Calculated properties

PBEsol gives hexagonal Hf-Ti-Pd-Al compound HfTiPd4Al2 [#187] a bulk elastic modulus of 166 GPa.
PET-OMAD-S (machine-learned potential) gives CaCl2 [Pbcn] a bulk elastic modulus of 30 GPa.
PBEsol predicts that CaPdAuP2 [I-4m2] has a bulk elastic modulus of 110 GPa.
PBEsol gives orthorhombic Rb2Mg3GeP4 [#21] a bulk elastic modulus of 26 GPa.
SevenNet-0 (machine-learned potential) predicts that EuAgTeF [P4/nmm] has a bulk elastic modulus of 53 GPa.
PET-MAD-S 1.6 (machine-learned potential) predicts that triclinic Ba2Ra4As3I3 [#2] has a bulk elastic modulus of 22 GPa.
PET-OMat-S (machine-learned potential) predicts that cubic Li-Zr-Pt-In compound LiZrPtIn [#216] has a bulk elastic modulus of 120 GPa.
PBEsol predicts that orthorhombic HfTi2Rh3Ni2B [#38] has a bulk elastic modulus of 224 GPa.
PBEsol gives Ti3CuZn2 [P4mm] a bulk elastic modulus of 123 GPa.
PBEsol gives Cr2CoAl3 [P4/mmm] (remark: not the ground state) a bulk elastic modulus of 139 GPa.
PET-MAD-S 1.6 (machine-learned potential) predicts that Li2CdSiSe2STe [Cm] has a bulk elastic modulus of 37 GPa.
PBEsol gives tetragonal Sc-Ir-Pd compound Sc4IrPd3 [#123] a bulk elastic modulus of 135 GPa.
PBEsol predicts that orthorhombic W-Pd compound WPd2 [#71] has a bulk elastic modulus of 271 GPa.
rVV10 gives monoclinic Zr3Se2SH3Cl3 [#8] a bulk elastic modulus of 44 GPa.
PBEsol predicts that rhombohedral Ca-Pd-Au-Zn compound CaPdAuZn [#160] has a bulk elastic modulus of 59 GPa.
GFN1-xTB (tight binding) gives B2NP [P-4m2] a bulk elastic modulus of 235 GPa.